DFT results

compound, system, theory, remark, result
amorphous HfO2 with 6.7 OH per nm², "reaction Hf(NMe2)4 → HfC8H24N4(H)* (in which the surface's O-H bond parts, with what it took from the surface in brackets; Hf(NMe2)4 = tetrakis(dimethylamido)hafnium) at a full inhibitor layer of methoxytrimethylsilane (bound by SiMe3(OMe) + H* → SiC3H9* + CH4O; 2.5 per nm²), less one molecule per cell,, 1.19 nm² cell", ωB97M-V//r2SCAN+rVV10, "not checked against measurements; from a constrained structure, not a true saddle; one patch of a glass that a learned potential made", "ΔE‡ relative to the separated reactants -0.92 eV; ΔE‡ (from the adsorbed state) 0.21 eV; ΔE‡ shift of the TS level by the inhibitor (inhibited − uninhibited, best site on each) 1.72 eV"
clean ruthenium (0001) surface, "reaction [C8H10N]* + Hf(NMe2)4 → NMe2* + [C8H10N]Hf(NMe2)3* (Hf(NMe2)4 = tetrakis(dimethylamido)hafnium) at a full inhibitor layer of N,N-dimethylaniline (bound by PhNMe2 → C8H10N* + ½ H2; 1.9 per nm²), supercell area of 1.57 nm²", r2SCAN+rVV10, "not checked against measurements; a structure isn't fully relaxed; from a constrained structure, not a true saddle", ΔE‡ relative to the separated reactants 3.09 eV; ΔE‡ (from the adsorbed state) 4.02 eV
clean tungsten (110) surface, "reaction Mo(cht)(CO)3 → Mo(cht)(CO)2* + CO* (Mo(cht)(CO)3 = tricarbonyl(cycloheptatriene)molybdenum) at a full inhibitor layer of acetic acid (bound by AcOH → C2H3O2* + ½ H2; 7.4 per nm²), less one molecule per cell,, supercell area of 1.48 nm²", optB88-vdW//r2SCAN+rVV10, not checked against measurements; a lower path may exist; an unconfirmed saddle, "ΔE‡ relative to the separated reactants 1.37 eV; ΔE‡ (from the adsorbed state) 2.02 eV; ΔE‡ shift of the TS level by the inhibitor (inhibited − uninhibited, best site on each) 6.19 eV"
vitreous SiO₂, "reaction Si-O + H2 → Si-H + H-O of one molecule with one Si-O bond, search over bonds of this kind, lowest result", r2SCAN on r2SCAN+rVV10 geometries, "barely checked against measurements; a learned potential made the glass; probably about 0.2 eV too low, to judge by coupled cluster on molecules", relative TS energy ΔETS (w.r.t. the gas-phase reactant and guest-free glass) 2.06 eV
a-InGaZnO₄ slab with 6.9 surface OH per nm², "reaction [C4H9S]* + Hf(NMe2)4 → NMe2* + [C4H9S]Hf(NMe2)3 (Hf(NMe2)4 = tetrakis(dimethylamido)hafnium) at a full inhibitor layer of butanethiol (bound by BuSH + OH* → C4H9S* + H2O; 5.2 per nm²), less one molecule per cell,, supercell area of 1.16 nm²", HSE06-D3(BJ)//r2SCAN+rVV10, "not checked against measurements; from a constrained structure, not a true saddle; one patch of a glass that a learned potential made; the slab has a lower form", ΔE‡ relative to the separated reactants 1.09 eV; ΔE‡ (from the adsorbed state) 1.72 eV
bare Co(0001), "reaction [C6H5N]H* + CoCp2 → [C6H5N]Co(C5H5)* + CpH (CoCp2 = bis(cyclopentadienyl)cobalt) at a full inhibitor layer of aniline (bound by aniline → C6H6N* + ½ H2; 2.0 per nm²), less one molecule per cell,, 1.47 nm² cell", optB88-vdW//r2SCAN+rVV10, "not checked against measurements; a structure isn't fully relaxed; from a constrained structure, not a true saddle", ΔE‡ relative to the separated reactants 1.70 eV; ΔE‡ (from the adsorbed state) 2.88 eV
amorphous organosilicate dielectric (SiCOH) containing one -CH3 group per silicon atom (simulated as Si₂₂C₂₂O₃₃H₆₆), "reaction Si-CH3 + NH3 → Si-NH2 + CH4 of one molecule with one Si-CH3 bond, single site chosen for a low-energy product: bond length 1.84 Å, Si under attack with 3 O and 1 C neighbors, departing C with 3 H and 1 Si neighbors and angles to the bond of 110°, 112° and 112°", rev-vdW-DF2 on r2SCAN+rVV10 geometries, "barely checked against measurements; the glass is a bond-switching model; probably about 0.2 eV too low, to judge by coupled cluster on molecules", relative TS energy ΔETS (w.r.t. the gas-phase reactant and guest-free glass) 2.47 eV; Ea (from the molecule's lowest state next to the bond) 2.70 eV
OSG (SiCOH) with two methyl groups per three Si atoms (modeled as Si₂₇C₁₈O₄₅H₅₄), "reaction Si-CH3 + CH3OH → Si-OCH3 + CH4 of one molecule with one Si-CH3 bond, scissile bond of 1.83 Å chosen to give a low-energy transition structure, attacked Si center bearing 3 O and 1 C, departing C bearing 3 H and 1 Si, angled 111°, 111° and 111° from that bond", PBE0-D3(BJ) on r2SCAN+rVV10 geometries, "barely checked against measurements; the glass is a bond-switching model; probably about 0.2 eV too low, to judge by coupled cluster on molecules", relative TS energy ΔETS (w.r.t. the gas-phase reactant and guest-free glass) 1.59 eV; Ea (from the molecule's lowest state next to the bond) 2.09 eV
"hydroxylated monoclinic ZrO2(-111), with 4.5 bridging OH per nm²", "reaction [C2H3O2]* + Ru(tmm)(CO)3 → [C2H3O2]Ru(tmm)(CO)2* + CO (Ru(tmm)(CO)3 = tricarbonyl(trimethylenemethane)ruthenium) at a full inhibitor layer of acetic acid (bound by AcOH + OH* → C2H3O2* + H2O; 4.5 per nm²), less one molecule per cell,, 1.33 nm² cell", r2SCAN+rVV10, not checked against measurements; an unconfirmed saddle, ΔE‡ relative to the separated reactants 1.13 eV; ΔE‡ (from the adsorbed state) 2.04 eV
clean C54-TiSi₂(001), "reaction Hf(NMe2)4 → Hf(NMe2)3* + NMe2* (Hf(NMe2)4 = tetrakis(dimethylamido)hafnium) at a full inhibitor layer of aniline (bound by aniline → C6H6N* + H*; 4.5 per nm²), less one molecule per cell,, supercell area of 1.57 nm²", r2SCAN+rVV10, not checked against measurements; other bonds change too; the slab has a lower form, "ΔE‡ relative to the separated reactants 0.69 eV; ΔE‡ (from the adsorbed state) 1.59 eV; ΔE‡ shift of the TS level by the inhibitor (inhibited − uninhibited, best site on each) 3.51 eV; ΔE_rxn (separated reactants → adsorbed products) -0.17 eV"
pristine TiN(100), "reaction [C5H7O2]* + Mo(PhEt)2 → [C5H7O2]Mo(PhEt)* + PhEt (Mo(PhEt)2 = bis(ethylbenzene)molybdenum) at a full inhibitor layer of acetylacetone (enol) (bound by Hacac → C5H7O2* + ½ H2; 3.4 per nm²), supercell area of 1.78 nm²", optB88-vdW//r2SCAN+rVV10, "not checked against measurements; a higher saddle may lie on the way; from a constrained structure, not a true saddle", ΔE‡ relative to the separated reactants 3.47 eV; ΔE‡ (from the adsorbed state) 4.36 eV
amorphous Si₃N₄ with 4.3 NH₂ and 4.3 NH per 100 Å² of surface, "reaction MeSO3H → O3SMe* + H* (by O-H scission, opening one of the surface's Si-N bonds; MeSO3H = methanesulfonic acid), supercell area of 1.16 nm²", r2SCAN+rVV10, this method missed its lab check on barriers; a higher saddle may lie on the way; its edge-sharing tetrahedra may be unusually reactive; one patch of a glass that a learned potential made; the slab has a lower form, ΔE‡ relative to the separated reactants -1.24 eV; largest barrier from any local minimum along the path 0.39 eV
vitreous Hf₂Si₂O₅N₂, "reaction Hf-O + HF → Hf-F + H-O of one molecule with one Hf-O bond, at one 1.89 Å bond picked as typical, with the attacked Hf bonded to 3 O and 2 N, and the leaving O to 1 Si and 1 Hf at an angle of 157° to the bond", rev-vdW-DF2 on r2SCAN+rVV10 geometries, "barely checked against measurements; a learned potential made the glass; probably about 0.2 eV too low, to judge by coupled cluster on molecules; the search is unsure in glasses with a metal; the attacked bond doesn't fully break", relative TS energy ΔETS (w.r.t. the gas-phase reactant and guest-free glass) 0.55 eV; Ea (from the molecule's lowest state next to the bond) 1.05 eV
a-TiO₂ slab with 4.1 surface OH per nm², "reaction [C5H6N]* + Ru(tmm)(CO)3 → [C5H6N]Ru(tmm)(CO)2* + CO (Ru(tmm)(CO)3 = tricarbonyl(trimethylenemethane)ruthenium) at a full inhibitor layer of pyridine (bound by pyridine + H* → C5H6N*; 1.4 per nm²), less one molecule per cell,, supercell area of 1.46 nm²", optB88-vdW//r2SCAN+rVV10, not checked against measurements; an unconfirmed saddle; one patch of a glass that a learned potential made, ΔE‡ relative to the separated reactants 1.21 eV; ΔE‡ (from the adsorbed state) 2.02 eV
hydrogenated amorphous silicon carbonitride (SiCN:H) with 39% H (modelled as Si36N22C28H54), "reaction Si-C + HF → Si-F + H-C of one molecule with one Si-C bond, lowest found in a search over such bonds", r2SCAN+rVV10, "barely checked against measurements; the glass is a bond-switching model; probably about 0.2 eV too low, to judge by coupled cluster on molecules", relative TS energy ΔETS (w.r.t. the gas-phase reactant and guest-free glass) 0.18 eV
OH-covered wurtzite CoO(0001) (5.7 bridging OH/nm²) as a model for the native oxide on Co, "reaction O-H* + HfCl4 → O-HfCl3* + HCl at a full inhibitor layer of butanethiol (bound by BuSH + OH* → C4H9S* + H2O; 5.7 per nm²), less one molecule per cell,, supercell area of 1.40 nm²", optB88-vdW//r2SCAN+rVV10, "not checked against measurements; from a constrained structure, not a true saddle; the top may be a constrained point on the way into the layer; this method nearly closes the oxide's gap", "ΔE‡ relative to the separated reactants 0.09 eV; ΔE‡ shift of the TS level by the inhibitor (inhibited − uninhibited, best site on each) 2.36 eV"